LuInOSe2 in P4/nmm | DFT (PBEsol) | modulus of rigidity (Hill average) 32.02 GPa | Young's modulus (Voigt–Reuss–Hill average) 84.80 GPa | single-crystal elastic constant C11 139.4 GPa | single-crystal elastic constant C12 52.92 GPa | single-crystal elastic constant C13 57.96 GPa
ZrGe2O6 in P-31m | DFT (PBEsol) | modulus of rigidity (Hill average) 117.8 GPa | Young's modulus (Voigt–Reuss–Hill average) 300.8 GPa | single-crystal elastic constant C11 397.5 GPa | single-crystal elastic constant C12 163.5 GPa | single-crystal elastic constant C13 152.3 GPa
Ge3SeS5 in P3m1 | rVV10 | modulus of rigidity (Hill average) 19.74 GPa | Young's modulus (Voigt–Reuss–Hill average) 50.86 GPa | single-crystal elastic constant C11 122.1 GPa | single-crystal elastic constant C12 46.29 GPa | single-crystal elastic constant C13 16.44 GPa | single-crystal elastic constant C33 35.52 GPa
BiAl5As2Se3 in Pmm2 | SevenNet-l3i5 (machine-learned potential) | modulus of rigidity (Hill average) 17.03 GPa | Young's modulus (Voigt–Reuss–Hill average) 44.23 GPa | maximum zone-centre vibrational frequency of the computational cell 382.0 cm^-1 | alloy formation enthalpy from the Pmm2 parent compounds Al5As3Se3 and Al5Bi3Se3 26.02 meV/atom | ν_VRH 0.298 | longitudinal wave velocity of the polycrystalline aggregate 3.804 km/s
MoZr5C2N4 in P-6m2 | PET-OMAD-S (machine-learned potential) | modulus of rigidity (Hill average) 130.2 GPa | Young's modulus (Voigt–Reuss–Hill average) 329.2 GPa | single-crystal elastic constant C11 417.8 GPa | single-crystal elastic constant C12 141.8 GPa | single-crystal elastic constant C13 130.2 GPa | single-crystal elastic constant C33 450.1 GPa
Mn3Si in P6_3/mmc | SevenNet-0 (machine-learned potential) (remark: not the ground state) | modulus of rigidity (Hill average) 32.70 GPa | Young's modulus (Voigt–Reuss–Hill average) 91.15 GPa | single-crystal elastic constant C11 169.4 GPa | single-crystal elastic constant C12 129.6 GPa | single-crystal elastic constant C13 104.9 GPa | single-crystal elastic constant C33 291.2 GPa
ZnCo2V in P4/mmm | PET-OMat-S (machine-learned potential) (remark: doubtful: the cell is unstable against strain in DFT) | modulus of rigidity (Hill average) 57.61 GPa | Young's modulus (Voigt–Reuss–Hill average) 155.3 GPa | single-crystal elastic constant C11 217.7 GPa | single-crystal elastic constant C12 174.2 GPa | single-crystal elastic constant C13 144.2 GPa | single-crystal elastic constant C33 189.9 GPa
Ge3Si5C8 in P3m1 | PET-MAD-S 1.6 (machine-learned potential) | modulus of rigidity (Hill average) 168.1 GPa | Young's modulus (Voigt–Reuss–Hill average) 393.6 GPa | single-crystal elastic constant C11 441.9 GPa | single-crystal elastic constant C12 107.2 GPa | single-crystal elastic constant C13 49.09 GPa | single-crystal elastic constant C33 496.3 GPa
Au2ScMg in P4/mmm | PET-MAD-S 1.6 (machine-learned potential) | modulus of rigidity (Hill average) 31.99 GPa | Young's modulus (Voigt–Reuss–Hill average) 84.83 GPa | relative total energy (Fm-3m phase taken as zero) 24.03 meV/atom | ν_VRH 0.326 | longitudinal wave velocity of the polycrystalline aggregate 3.476 km/s | S-wave velocity of the polycrystalline material 1.767 km/s
Pd2VHfSi4 in P4/mmm | PET-MAD-S 1.6 (machine-learned potential) | modulus of rigidity (Hill average) 50.00 GPa | Young's modulus (Voigt–Reuss–Hill average) 136.1 GPa | single-crystal elastic constant C11 214.3 GPa | single-crystal elastic constant C12 139.2 GPa | single-crystal elastic constant C13 138.8 GPa | single-crystal elastic constant C33 202.2 GPa
Ga2IrSc in Cmcm | PET-OMat-S (machine-learned potential) | modulus of rigidity (Hill average) 37.87 GPa | Young's modulus (Voigt–Reuss–Hill average) 102.5 GPa | ν_VRH 0.354 | longitudinal wave velocity of the polycrystalline aggregate 4.279 km/s | S-wave velocity of the polycrystalline material 2.035 km/s | Debye temperature from elastic constants 264.5 K
Zn2Ag3CuY in Fmm2 | PET-OMat-S (machine-learned potential) | modulus of rigidity (Hill average) 20.74 GPa | Young's modulus (Voigt–Reuss–Hill average) 57.71 GPa | maximum zone-centre vibrational frequency of the computational cell 213.3 cm^-1 | alloy formation enthalpy from the I4/mmm parent compounds YCu4Zn2 and YAg4Zn2 15.86 meV/atom | ν_VRH 0.391 | longitudinal wave velocity of the polycrystalline aggregate 3.773 km/s